Hg3S2I2 (Imma): calculated and measured properties

Density
- lab: 7.045 g/cm³ (orthorhombic, X-ray density)
- calculated, HSEsol: 6.92 g/cm³
- calculated, r2SCAN+rVV10: 6.98 g/cm³

Band gap
- lab: 2.25 eV (indirect)
- calculated, HSEsol: 2.35 eV
- calculated, r2SCAN+rVV10: 1.85 eV
- calculated, HSE06: 2.42 eV